## baddeleyite-type HfO2, N_O-N_O associate, O sites with 4 Hf ligands, mean bond length 2.20 Å, and 4 Hf ligands, mean bond length 2.20 Å, net spin moment 1 μB when the charge is -1 and 0 μB when it is -2, metastable geometry at charge -2
r2SCAN results
remark: one charge is never the lowest (negative U); the pair isn't bound at some charges; such values missed their lab check
reorganisation energy λ for q = -1, starting at the q = -2 equilibrium geometry: 0.85 eV
Huang–Rhys factor S for relaxation in charge state -1 from the geometry of charge state -2: 25
ħΩ (charge -1, -1/-2 configuration coordinate): 27 meV
reorganisation energy λ for q = -2, starting at the q = -1 equilibrium geometry: 1.03 eV
Huang–Rhys factor S for relaxation in charge state -2 from the geometry of charge state -1: 28
ħΩ (charge -2, -1/-2 configuration coordinate): 30 meV

## cubic BAs in F-43m, Fe on B's site, net spin 5 μB at charge 0 and 4 μB at charge -1
r2SCAN results
remark: the spin is unsure; such values missed their lab check
reorganisation energy λ for q = 0, starting at the q = -1 equilibrium geometry: 0.05 eV
Huang–Rhys factor S for relaxation in charge state 0 from the geometry of charge state -1: 1.6
ħΩ (charge 0, 0/-1 configuration coordinate): 32 meV
reorganisation energy λ for q = -1, starting at the q = 0 equilibrium geometry: 0.05 eV
Huang–Rhys factor S for relaxation in charge state -1 from the geometry of charge state 0: 1.6
ħΩ (charge -1, 0/-1 configuration coordinate): 33 meV

## AlN, point defect K_Al, spin-polarized, total moment 0 μB at charge state +2 and 1 μB at charge state +1
HSE06 results
remark: the spin is unsure; may be a broken-symmetry spin state; such values missed their lab check
reorganisation energy λ for q = +2, starting at the q = +1 equilibrium geometry: 0.76 eV
Huang–Rhys factor S for relaxation in charge state +2 from the geometry of charge state +1: 12
ħΩ (charge +2, +2/+1 configuration coordinate): 56 meV
reorganisation energy λ for q = +1, starting at the q = +2 equilibrium geometry: 0.71 eV
Huang–Rhys factor S for relaxation in charge state +1 from the geometry of charge state +2: 10
ħΩ (charge +1, +2/+1 configuration coordinate): 60 meV

## Ge, point defect Ag_Ge
DD-RSH-CAM results
remark: an unsure finite-size correction; unreliable, as a larger cell changes the relaxation energy greatly; this method missed its lab check on levels
relaxation energy E_rel (electron capture, initial charge 0): 0.13 eV

## CdTe, point defect Re_Cd, total magnetic moment 4 μB for q = +1 and 5 μB for q = 0, metastable configuration at q = +1
DD-r2SCAN results
remark: such values missed their lab check
reorganisation energy λ for q = +1, starting at the q = 0 equilibrium geometry: 0.30 eV
Huang–Rhys factor S for relaxation in charge state +1 from the geometry of charge state 0: 38
ħΩ (charge +1, +1/0 configuration coordinate): 7 meV
reorganisation energy λ for q = 0, starting at the q = +1 equilibrium geometry: 0.34 eV
Huang–Rhys factor S for relaxation in charge state 0 from the geometry of charge state +1: 43
ħΩ (charge 0, +1/0 configuration coordinate): 7 meV

## alpha-Al2O3 in No. 167, point defect Ta_i, total magnetic moment 0 μB for q = +3 and 1 μB for q = +2, metastable configuration at q = +2
r2SCAN results
remark: one charge is never the lowest (negative U); it has rearranged away from the named sites; such values missed their lab check
reorganisation energy λ for q = +3, starting at the q = +2 equilibrium geometry: 1.18 eV
Huang–Rhys factor S for relaxation in charge state +3 from the geometry of charge state +2: 19
ħΩ (charge +3, +3/+2 configuration coordinate): 52 meV
reorganisation energy λ for q = +2, starting at the q = +3 equilibrium geometry: 1.13 eV
Huang–Rhys factor S for relaxation in charge state +2 from the geometry of charge state +3: 18
ħΩ (charge +2, +3/+2 configuration coordinate): 52 meV

## 4H-SiC in P63mc, S on C's site next to interstitial N, on the hexagonal site of C, net spin 1 μB at charge 0 and 0 μB at charge -1, in a metastable form at charge -1
HSE06 results
remark: one charge is never the lowest (negative U); one charge would lose its carrier to a band; such values missed their lab check
reorganisation energy λ for q = 0, starting at the q = -1 equilibrium geometry: 0.36 eV
Huang–Rhys factor S for relaxation in charge state 0 from the geometry of charge state -1: 8.8
ħΩ (charge 0, 0/-1 configuration coordinate): 34 meV
reorganisation energy λ for q = -1, starting at the q = 0 equilibrium geometry: 0.20 eV
Huang–Rhys factor S for relaxation in charge state -1 from the geometry of charge state 0: 3.5
ħΩ (charge -1, 0/-1 configuration coordinate): 39 meV

## cubic Y2O3 in No. 206, point defect Bi_Y, 6-coordinate Y site, mean Y–O bond length 2.28 Å, spin-only moments 0 μB (charge -2) and 1 μB (charge -3), charge -3 in a higher-lying local minimum
HISS results
remark: one charge is never the lowest (negative U); from an extrapolated curve; such values missed their lab check
reorganisation energy λ for q = -3, starting at the q = -2 equilibrium geometry: 1.33 eV
Huang–Rhys factor S for relaxation in charge state -3 from the geometry of charge state -2: 56

## alpha-quartz SiO2 in No. 154, Mg_Si-V_O associate, total magnetic moment 1 μB for q = -1 and 0 μB for q = -2, metastable configuration at q = -2
HSE06 results
remark: such values missed their lab check
reorganisation energy λ for q = -1, starting at the q = -2 equilibrium geometry: 1.66 eV
Huang–Rhys factor S for relaxation in charge state -1 from the geometry of charge state -2: 43
ħΩ (charge -1, -1/-2 configuration coordinate): 33 meV
reorganisation energy λ for q = -2, starting at the q = -1 equilibrium geometry: 1.90 eV
Huang–Rhys factor S for relaxation in charge state -2 from the geometry of charge state -1: 38
ħΩ (charge -2, -1/-2 configuration coordinate): 44 meV

## HfZrO4 in Pc, La on Zr's site next to a vacancy of O, on the O site with 1 Hf + 2 Zr neighbours at a mean 2.11 Å, net spin 0 μB at charge +1 and 1 μB at charge 0
HISS results
remark: such values missed their lab check
reorganisation energy λ for q = +1, starting at the q = 0 equilibrium geometry: 1.19 eV
Huang–Rhys factor S for relaxation in charge state +1 from the geometry of charge state 0: 35
ħΩ (charge +1, +1/0 configuration coordinate): 29 meV
reorganisation energy λ for q = 0, starting at the q = +1 equilibrium geometry: 1.22 eV
Huang–Rhys factor S for relaxation in charge state 0 from the geometry of charge state +1: 34
ħΩ (charge 0, +1/0 configuration coordinate): 31 meV

## monoclinic ZrO2 in No. 14, point defect Pb_Zr, spin-polarized, total moment 0 μB at charge state 0 and 1 μB at charge state -1
HSE06 results
remark: one charge is never the lowest (negative U); such values missed their lab check
reorganisation energy λ for q = 0, starting at the q = -1 equilibrium geometry: 1.13 eV
Huang–Rhys factor S for relaxation in charge state 0 from the geometry of charge state -1: 19
ħΩ (charge 0, 0/-1 configuration coordinate): 54 meV
reorganisation energy λ for q = -1, starting at the q = 0 equilibrium geometry: 1.14 eV
Huang–Rhys factor S for relaxation in charge state -1 from the geometry of charge state 0: 21
ħΩ (charge -1, 0/-1 configuration coordinate): 49 meV

## rutile TiO2, point defect Re_Ti, total magnetic moment 2 μB for q = +1 and 3 μB for q = 0, metastable configuration at q = +1
HSE06 results
remark: depends on the cell's size; such values missed their lab check
reorganisation energy λ for q = +1, starting at the q = 0 equilibrium geometry: 0.85 eV
Huang–Rhys factor S for relaxation in charge state +1 from the geometry of charge state 0: 21
ħΩ (charge +1, +1/0 configuration coordinate): 32 meV
reorganisation energy λ for q = 0, starting at the q = +1 equilibrium geometry: 0.81 eV
Huang–Rhys factor S for relaxation in charge state 0 from the geometry of charge state +1: 21
ħΩ (charge 0, +1/0 configuration coordinate): 30 meV